DFT results

| compound | space group | theory | result |
|---|---|---|---|
| TiGaAl | #141 | DFT (r2SCAN) | fraction of incident solar radiation absorbed by a flat surface 44 %; quasi-static Q_LSPR (−ε1/ε2) at 633 nm 0.00; reflectance at 633 nm 54 %; luminous transmittance in daylight (10 nm film) 22 %; variation of reflectance R with polarisation at 633 nm 1 points; avg. imaginary dielectric constant from band-to-band transitions (800–2500 nm) 36.3 |
| TlNbOF4 | Pmna | r²SCAN+rVV10 | net magnetization 0.00 μB/atom |
| α-NaAlO₂ | - | DFT (r2SCAN) | ε∞ 2.79; lowest optic-mode frequency ω_opt,min 204 1/cm; ω_max(Γ) with LO–TO splitting 821 1/cm; reciprocal effective permittivity for polarons (1/ε∞ − 1/ε0) 0.234 |
| high-temperature CuCN | - | hybrid DFT (HSE06) | calculated min. direct gap 4.07 eV |